Formula & Space group & Case & Method & Specific surface energy [J m-2] \\
\hline
NiAs-type VP & P63/mmc & (20-21) surface & PBEsol & 2.01 \\
tetragonal Zr$_{4}$GaP (zirconium gallium phosphide) & #124 & (332) slab & r²SCAN+rVV10 & 2.16 \\
monoclinic GeSc$_{5}$Te$_{4}$(201) surface & #12 & - & r2SCAN & 0.64 \\
NbGa3 & I4/mmm & (101) surface & r2SCAN & 1.46 \\
triclinic Co$_{7}$Ge$_{8}$Te$_{8}$W(001) surface & #1 & - & r2SCAN & 0.62 \\
tetragonal BaCa$_{7}$Ti$_{8}$O$_{24}$ (barium calcium titanium oxide) & #119 & (114) slab & r2SCAN & 1.18 \\
La2Y3Pt4 & P21/c & (100) surface & r2SCAN & 0.90 \\
monoclinic Cu$_{2}$GeHgSTe$_{3}$(221) surface & #8 & - & r²SCAN+rVV10 & 0.47 \\